Formula & Case & Method & Remark & Result \\
\hline
the reaction AlHCl2* → AlCl2* + H* on Al/Co-terminated CoAl(110) & - & r2SCAN+rVV10//rev-vdW-DF2 & the same calculation in rev-vdW-DF2 missed its lab check; the slab's lower magnetic state isn't used & energy barrier for the surface reaction from the adsorbed initial state 0.04 eV; TS energy vs. gas-phase reactant -3.01 eV \\
CH3C(CH2)N* → CH3C(CH)N* + H* on Co(0001) & - & rev-vdW-DF2 & this method missed its lab check & energy barrier for the surface reaction from the adsorbed initial state 0.48 eV \\
the reaction CH2C* → CH2* + C* on Ru(10-15) & - & rev-vdW-DF2 & this method missed its lab check & energy barrier for the surface reaction from the adsorbed initial state 1.29 eV \\
the reaction Ti(C6H6)(NH2)* → Ti(NH2)* + C6H6* on N/Ti-terminated TiN(100) & - & optB88-vdW//rev-vdW-DF2 & the same calculation in rev-vdW-DF2 missed its lab check & energy barrier for the surface reaction from the adsorbed initial state 1.68 eV \\
the reaction CH3CHCH* → CH3CCH* + H* on Si-terminated C49-TiSi2(021) (axes a < c < b) & - & optB88-vdW//rev-vdW-DF2 & the same calculation in rev-vdW-DF2 missed its lab check & energy barrier for the surface reaction from the adsorbed initial state 1.06 eV \\
loss of one N atom from adsorbed HCN to the surface, forming CH* and N*, on Si-terminated CoSi2(111) & - & RPBE//rev-vdW-DF2 & - & energy barrier for the surface reaction from the adsorbed initial state 1.98 eV; TS energy vs. gas-phase reactant 1.27 eV \\
CH3CHCH2* dissociation to CH2CHCH2* + H* on the NiAl(110) surface exposing both Al and Ni & - & rev-vdW-DF2 & this method missed its lab check & energy barrier for the surface reaction from the adsorbed initial state 1.05 eV; TS energy vs. gas-phase reactant 0.63 eV \\
AlH(CH2CHCH2)* dissociation to Al(CH2CHCH2)* + H* on the IrAl(110) surface exposing both Al and Ir & - & r2SCAN+rVV10//rev-vdW-DF2 & the same calculation in rev-vdW-DF2 missed its lab check & energy barrier for the surface reaction from the adsorbed initial state 0.17 eV \\
SiC(ads) → C(ads) + Si(ads) on Mo(110) & - & optB88-vdW//rev-vdW-DF2 & the same calculation in rev-vdW-DF2 missed its lab check & energy barrier for the surface reaction from the adsorbed initial state 0.31 eV \\
reaction Ni(tmeda)Cl2* → Ni(CH3N(CH2)CH2CH2N(CH3)CH3)Cl2* + H* on Ni/Si-terminated NiSi(111) precovered with 2.6 Si per nm² & 1.54 nm² cell, tmeda: tetramethylethylenediamine & r2SCAN+rVV10//rev-vdW-DF2 & the same calculation in rev-vdW-DF2 missed its lab check on clean surfaces' barriers; an adsorbed state may be short-lived; may be bound too weakly, as this method favours another spin & energy barrier for the surface reaction from the adsorbed initial state 2.24 eV \\
reaction BC* → B* + C* on Ni-terminated δ-Ni2Si(100) (axes b < a < c) & - & RPBE//rev-vdW-DF2 & - & energy barrier for the surface reaction from the adsorbed initial state 1.06 eV \\
reaction Ti(CH3)(Cp)* → Ti(CH3)* + (Cp)* on Si-terminated TiSi(210) (axes b < c < a) & - & r2SCAN+rVV10//rev-vdW-DF2 & the same calculation in rev-vdW-DF2 missed its lab check; the saddle has no imaginary mode on a rigid slab; DFT didn't follow the whole path & energy barrier for the surface reaction from the adsorbed initial state 1.85 eV \\
the reaction HfCpN* → HfN* + (Cp)* on Hf/N-terminated HfN(100) & - & optB88-vdW//rev-vdW-DF2 & the same calculation in rev-vdW-DF2 missed its lab check; the program warned about an electronic state; DFT didn't follow the whole path & energy barrier for the surface reaction from the adsorbed initial state 0.82 eV \\
surface reaction PH(ads) → H(ads) + P(ads) on Rh(211) & - & RPBE//rev-vdW-DF2 & - & energy barrier for the surface reaction from the adsorbed initial state 0.19 eV \\
*SiF2I2 → *SiF2I + *I on t-MoSi2(112) (tetragonal phase, Si-terminated) & - & rev-vdW-DF2 & this method missed its lab check & energy barrier for the surface reaction from the adsorbed initial state 0.23 eV; TS energy vs. gas-phase reactant -0.32 eV \\
reaction SiO* → O* + Si* on Ru/Si-terminated CsCl-type RuSi(110) & - & rev-vdW-DF2 & this method missed its lab check; a pose that displaces a surface atom is lower & energy barrier for the surface reaction from the adsorbed initial state 0.83 eV \\
loss of one F atom from adsorbed SiF2I to the surface, forming SiFI* and F*, on Si-terminated Mo3Si(110) & - & rev-vdW-DF2 & this method missed its lab check & energy barrier for the surface reaction from the adsorbed initial state 0.80 eV \\
Al(N(CH3)2)3Br* → Al(N(CH3)2)2Br* + N(CH3)2* on the Al-terminated Al3Ti(110) surface & - & optB88-vdW//rev-vdW-DF2 & the same calculation in rev-vdW-DF2 missed its lab check & energy barrier for the surface reaction from the adsorbed initial state 0.50 eV \\
the reaction (CH3)3CNH2* → (CH3)3CNH* + H* on Al-terminated Al3Ta(110) & - & rev-vdW-DF2 & this method missed its lab check & energy barrier for the surface reaction from the adsorbed initial state 1.19 eV; TS energy vs. gas-phase reactant 0.02 eV \\
the reaction SiHF2* → SiHF* + F* on Si-terminated NbSi2(10-12) & - & r2SCAN+rVV10//rev-vdW-DF2 & the same calculation in rev-vdW-DF2 missed its lab check & energy barrier for the surface reaction from the adsorbed initial state 0.38 eV \\
the reaction AlH(CH3)Cl* → AlHCl* + CH3* on Al-terminated γ-TiAl(110) & - & RPBE//rev-vdW-DF2 & - & energy barrier for the surface reaction from the adsorbed initial state 0.53 eV; TS energy vs. gas-phase reactant -0.66 eV \\
H2* dissociation to 2 H* on Ir(111) pre-covered with 16.5 Si atoms/nm² & 1.03 nm² cell & rev-vdW-DF2 & this method missed its lab check on clean surfaces' barriers; the surface itself rearranges; the layer has a lower arrangement that the search missed; the layer is metastable & energy barrier for the surface reaction from the adsorbed initial state 0.74 eV \\
CH2C* dissociation to CHC* + H* on the Al3Sc(111) surface exposing both Al and Sc & - & rev-vdW-DF2 & this method missed its lab check & energy barrier for the surface reaction from the adsorbed initial state 1.01 eV \\
W(C2H4)Br* → W(C2H4)* + Br* on W(110) & - & RPBE//rev-vdW-DF2 & - & energy barrier for the surface reaction from the adsorbed initial state 0.59 eV \\